When PbTlTeI in Ama2 is calculated with r²SCAN+rVV10, the ΔHf is -0.57 eV atom⁻¹. When TiS₂C₂N₂Cl₂ in P1̄ is calculated with r²SCAN+rVV10, the density ρ is 2.19 g/cm3, the energy relative to competing phases is 226 meV/atom and the cohesive energy of the solid is 4.87 eV atom⁻¹. We ran r2SCAN meta-GGA on Hf2NiRh5 in P4/mmm and found that its density ρ is 13.19 g/cm3, its energy relative to competing phases is -1 meV/atom, its cohesive energy of the solid is 6.31 eV atom⁻¹ and its density of states at the Fermi energy is 0.77 per eV per atom. We ran r2SCAN meta-GGA on lithium thioantimonite in R3m and found that its static relative permittivity is 10.0.